r2SCAN meta-GGA gives BiFe2O (I4_1/amd) a sizes of spin moments (with spin-orbit coupling, Fe) of 2.88 μB.
r²SCAN+U gives NpFeAg2O6 (C2/m) a sizes of spin moments (with spin-orbit coupling, Fe) of 3.96 μB.
r2SCAN meta-GGA gives OsRbO4 (I4_1/a) a sizes of spin moments (with spin-orbit coupling, Os) of 0.29 μB.
r2SCAN meta-GGA gives Pt2Pd8Ni (C2/m) a sizes of spin moments (with spin-orbit coupling, Ni) of 1.28 μB, a sizes of spin moments (with spin-orbit coupling, Pd) of 0.27 μB, a sizes of spin moments (with spin-orbit coupling, Pt) of 0.27 μB and a net spin moment (with spin-orbit coupling) of 3.81 μB per formula unit.
r2SCAN meta-GGA gives Ti3FeIr2 (P4/mmm) a sizes of spin moments (with spin-orbit coupling, Fe) of 1.89 μB.
r²SCAN+U predicts that BaSrCu3CmO7 (Pmm2) has a sizes of spin moments (with spin-orbit coupling, Cm) of 6.05 μB.
r²SCAN+rVV10 gives Ti2SbTe2 (R-3m) a sizes of spin moments (with spin-orbit coupling, Ti) of 0.46 μB.
r²SCAN+U gives NiPbSr2O5 (Cmc2_1) a sizes of spin moments (with spin-orbit coupling, Ni) of 1.62 μB.
r²SCAN+U predicts that La2FePtO6 (P-1) has a sizes of spin moments (with spin-orbit coupling, Fe) of 3.35 μB.
r²SCAN+rVV10 predicts that NpO5Se (P2_1/m) has a sizes of spin moments (with spin-orbit coupling, Np) of 0.72 μB.
r2SCAN meta-GGA predicts that Cr2Ta4Ge3C3 (C2/c) has a sizes of spin moments (with spin-orbit coupling, Cr) of 1.98 μB.
r2SCAN meta-GGA predicts that RhFr4O5 (I4) has a sizes of spin moments (with spin-orbit coupling, Rh) of 1.10 μB and a sizes of spin moments (with spin-orbit coupling, O) of 0.26 μB.